{"formula": "Cs2PdI2Cl4", "sg": "I4/mmm", "case": "(100) surface, 8.0 Å film", "xc": "HISS", "calculated smallest valence-to-conduction band gap at the same k-point [eV]": 3.195}
{"formula": "Zn5PtY6 (010)", "sg": "Cmmm", "case": "film thickness 7.4 Å", "xc": "HSE12s", "calculated E_g [eV]": 0.00}
{"formula": "SnAg2La", "sg": "P63/mmc", "case": "germanium-for-tin substitution, 1 of 8 replaced", "xc": "HSE06", "substitution energy [eV]": 0.61}
{"formula": "CuMn2Ge", "sg": "P4/mmm", "xc": "r2SCAN", "N(E) within ~0.4 eV of E_F [states/eV per atom]": 0.651, "spin polarization near E_F [%]": -32.71, "max. atomic spin moment m_s [Bohr magnetons]": 3.341}